DFT results

crystal  system  theory  remark  ¹⁷O QCC (C_Q) [MHz]  asymmetry parameter of the nuclear quadrupole interaction
amorphous InGaZnO4 cooled from the melt at 3 K/ps  O atom (bonded to 1 In and 2 Zn; 3.64 Å from the defect) at an O vacancy holding one H (charge +1; as H on metal; the missing O was bonded to 1 In and 2 Ga; nearest metals Ga at 1.5 Å, Ga at 2.0 Å, In at 2.5 Å, In at 3.2 Å and Ga at 3.6 Å)  DFT (r2SCAN)  such values missed their lab check; a learned potential made the glass; includes a lasting rearrangement of the glass; the sign means little, as η is near 1  1.91  0.95